| compound | symmetry | method | remark | result |
|---|---|---|---|---|
| Na2CeS3 | C2/m | r²SCAN | - | high-frequency edge of the phonon DOS 315 1/cm; highest LO phonon frequency at Γ 315 1/cm; arithmetic mean of the phonon frequencies 170 1/cm; Debye temperature from the mean lattice vibrational frequency 327 K; widest gap in the phonon density of states 0 1/cm; energy of zero-point lattice vibrations 31.7 meV atom⁻¹ |
| orthorhombic SrCaZnAs2 | Cmc2_1 | r²SCAN+rVV10 | - | high-frequency edge of the phonon DOS 263 1/cm; arithmetic mean of the phonon frequencies 146 1/cm; Debye temperature from the mean lattice vibrational frequency 280 K; widest gap in the phonon density of states 0 1/cm; energy of zero-point lattice vibrations 27.1 meV atom⁻¹; specific heat at constant volume at 298 K 0.347 J g⁻¹ K⁻¹ |
| Cd3Al2Si3O12 garnet | - | r²SCAN | - | high-frequency edge of the phonon DOS 1004 1/cm; arithmetic mean of the phonon frequencies 451 1/cm; Debye temperature from the mean lattice vibrational frequency 866 K; widest gap in the phonon density of states 166 1/cm; energy of zero-point lattice vibrations 83.9 meV atom⁻¹; specific heat at constant volume at 298 K 0.507 J g⁻¹ K⁻¹ |
| tetragonal Sr2CoHfO6 | P4/mmm | r²SCAN+U | has imaginary modes; may be too low, without LO-TO splitting | high-frequency edge of the phonon DOS 912 1/cm |